Computed values

Formula; Symmetry; Method; Remark; Result
C3H3NO2S2; P2_1/c; HSE06; -; "theoretical smallest direct gap 3.18 eV; theoretical band gap with SOC 3.07 eV"
Ti4SnC2Te; P-6m2; r²SCAN; metallic, and in good metals electrons carry most of the heat; "bulk modulus divided by modulus of rigidity 1.52; v_l 6.49 km/s; transverse sound velocity 3.84 km/s; mean acoustic wave velocity 4.25 km/s; θ_D 513 K; minimum lattice contribution to the thermal conductivity 1.3 W/(m·K)"